Calculated properties

| Compound | Symmetry | System | Functional | Remark | Result |
|---|---|---|---|---|---|
| ScF₃(100) surface at a six-coordinate site | - | reaction Sc* + F* + HCOOH(g) → Sc(HCOO)* + HF(g) at a top Sc atom (originally bonded to 6 F), simulation cell with a 1.62 nm² cross-section parallel to the surface | HSE06-D3(BJ)//r2SCAN+rVV10 | not checked against measurements | ΔE_rxn for the ligand-uptake step -0.73 eV |
| amorphous InGaZnO4 with 6.9 OH per nm² | - | band of the W-F stretch of F bonded to W (the lower in wavenumber of 2 such; one mode per cell) at the reacting site after the step O-H* + O-WF5* → (O)2WF4* + HF (earlier: WF6 binds at O-H and loses F as HF), 1.2 nm² cell | rev-vdW-DF2 | not checked against measurements; one small patch, and a learned potential made the glass; the product may have lower forms | IR band intensity per simulation cell (electric field along the surface normal) 10 km/mol |
| addition channel of the gas-phase MoO₂Cl₂ + H₂S reaction leading to MoO(OH)(SH)Cl₂ | - | - | ωB97M-V//ωB97X-D3(BJ) | not checked against measurements | enthalpic barrier at 298 K from infinitely separated reactants along the singlet reaction path 92.5 kJ/mol |
| monoclinic HfO2 | P21/c | Nb on Hf's site next to a vacancy of O, charge -2, spin 1/2, on the O site with 4 Hf at a mean 2.20 Å, about C1 symmetry, nucleus: O with 2 Hf at 2.01 to 2.02 Å and 1 Nb at 2.08 Å, 2.08 Å from the atom with the most spin | r2SCAN on HSE06 geometries | - | spin-up minus spin-down electron count in the atom's Voronoi cell 0.048 electrons |
| SiH₃SiHSiH₃ adsorbed on Ni-precovered (15.6 nm⁻²) Si-terminated NiSi₂(111) | - | 1.15 nm² of surface per periodic cell | rev-vdW-DF2 | the surface itself rearranges; an adsorbate has partly split; an adsorbed state may be short-lived | shortest adsorbate-to-substrate Si–Ni bond distance 2.27 angstrom; nearest-neighbor distance from adsorbate Si to surface Si 2.51 angstrom; shortest adsorbate-to-substrate H–Ni bond distance 1.54 angstrom; d_max(Si-H) within the adsorbate 1.83 angstrom; longest Si–Si bond in the adsorbed species 2.85 angstrom |
| gas-phase oxygen atom transfer reaction IrH(PF₃)₃ + N₂O → IrH(O)(PF₃)₃ + N₂ | - | - | PBE0-D3(BJ)//ωB97X-D3(BJ) | the same calculation in ωB97M-V missed its lab check on transition metals' reaction enthalpies; a species has a lower, rearranged form; strong spin-orbit coupling is left out; a species is a high-lying triplet, not what would really form | enthalpy of reaction at 298 K -4.4 kJ/mol |
| reaction ScCp2Cl* → ScCpCl* + (Cp)* on Al/Sc-terminated Al3Sc(111) precovered with 3.4 CH3CH(CH2)CH3 per nm² | - | 2.03 nm² of surface per periodic cell | RPBE//rev-vdW-DF2 | DFT didn't follow the whole path; it binds differently on the clean surface; the clean surface's value is doubtful | transition-state energy relative to that on the clean surface, both referenced to the gas phase 5.30 eV |
| thermal-mode ALD W on W(110) (precursor: WOF₄, co-reactant: Si₂H₆) | - | doses: 10 Pa for 2 s then 100 Pa for 10 s, with 5 s purges | a mean-field microkinetic model on r2SCAN+rVV10//rev-vdW-DF2 (worse than guessing on published processes) | this model missed its lab check; some by-products' volatility is assumed; saturation is unsure, as dense layers rebuild the surface; no growth of W, with solid SiO2 favoured; that may be false, as this functional puts deposition too far uphill | net per-cycle W growth at 100 °C 0.00 atoms/nm² |
| one Ta atom on free-standing monolayer 1H-MoS2 with two S vacancies, one in each face and as close as they can be, at 2% biaxial tension | - | - | HSE06+rVV10 on r2SCAN+rVV10 geometries | not checked against measurements; leaving the opening costs more | trans-sheet penetration energy barrier measured from the as-landed position 2.35 eV |
| substrate-free HfO₂ film 6 cation layers thick, cut parallel to the (101) plane of the tetragonal P42/nmc crystal | - | indexed on a 3.6 × 3.6 × 5.2 Å cell, with 2 H2O taken up on each face, doped with 2 Gd for Hf and 1 O vacancy per 45 Å² cell, dopants in the second cation layer at the face with the lower vacuum level before doping | PBEsol on r2SCAN+rVV10 geometries | not checked against measurements; sensitive to the arrangement of H | change in vacuum level difference upon doping (initially higher-E_vac face minus initially lower-E_vac face) 1.10 eV |
| α-cristobalite SiO₂(101) surface with 4.9 single silanol groups per nm² | - | band of the Si-O stretch of OH bonded to Si (mixed with the bend of OH bonded to Si; motion of the slab's own bonds; the lower in wavenumber of 2 such; 2 modes per cell) at the reacting site before the step O-H* + Ir(MeCp)(chd) → O-Ir(chd)* + MeCpH (chd = 1,3-cyclohexadiene), cell covering 1.6 square nanometres | r2SCAN+rVV10 | not checked against measurements | IR band intensity per simulation cell (electric field along the surface normal) 230 km/mol |
| a free-standing (001) film of 6 cation layers cut from polar orthorhombic (Pca21) Hf0.5Zr0.5O2 | - | polar axis c, Hf and Zr in alternate planes, with 1 × (O replaced by N on the positive face and H⁺ added on the negative face) per 26 Å² cell | r2SCAN+rVV10 | not checked against measurements | σ_surf along the 5.04 Å cell vector (tension-positive convention) -0.45 N/m; surface stress σs perpendicular to the 5.04 Å cell vector (negative if compressive) -1.69 N/m; abs. shear surface stress (along the 5.04 Å cell axis) 0.59 N/m |
| reaction CuO(Cp)* → CuO* + (Cp)* on Cu(111) | - | - | RPBE//rev-vdW-DF2 | - | energy barrier for the surface reaction from the adsorbed initial state 0.80 eV |
| gas-phase abstraction pathway from IrCl(CO)₃ + CH₃ to Ir(CO)₃ + CH₃Cl | - | - | transition-state theory with Eckart tunneling on ωB97M-V//ωB97X-D3(BJ) | not checked against measurements; strong spin-orbit coupling is left out | log10 of the reaction efficiency k/k_coll at 100 °C in the high-pressure limit -14.5; log10 of the reaction efficiency k/k_coll at 200 °C in the high-pressure limit -12.1; log10 of the reaction efficiency k/k_coll at 300 °C in the high-pressure limit -10.6; log10 of the reaction efficiency k/k_coll at 400 °C in the high-pressure limit -9.5 |
| a-In-Zn-O (cation ratio In:Zn = 1:2) | - | Zn atom (bonded to 4 O at 1.92 to 2.02 Å), quenched structure 7, no defects | LAK on r2SCAN geometries | such values missed their lab check; a learned potential made the glass | C_Q (e²qQ/h) of ⁶⁷Zn -14.3 MHz |
| β-Si3N4(0001) with 6.0 NH2 and 6.0 NH per nm² | - | band of the rock of NH2 bonded to Si (6 modes per cell) at the reacting site before the step N-H* + HfBr4 → N-HfBr3* + HBr, 1.5 nm² cell | r2SCAN+rVV10 | - | contrib. of named motion to band 79 % |